Cu substituting for Rh at the Σ5 (310)[001] symmetric tilt grain boundary in RhAl with the CsCl structure, solute at the most compressed Rh site of the GB, 1 atom per 0.84 nm²
functional: r2SCAN
remark: not checked against measurements
bulk-to-segregation-site energy difference for the solute, substitutional in bulk RhAl as reference (negative = exothermic segregation): -0.19 eV

beta-Si3N4 [#176], substitutional Cr on the Si site, charge 0, spin 1, about Cs symmetry, nucleus: Si with 4 N at 1.73 to 1.74 Å, 2.98 Å from the atom with the most spin
functional: HSE06
N↑ − N↓ in the atom's Voronoi cell: 0.005 electrons
N_s↑ − N_s↓ in the atom's PAW sphere: 0.002 electrons
spin-up minus spin-down p occupation in the atom's PAW sphere: 0.004 electrons
d-projected spin magnetization within the atom's PAW sphere: 0.001 electrons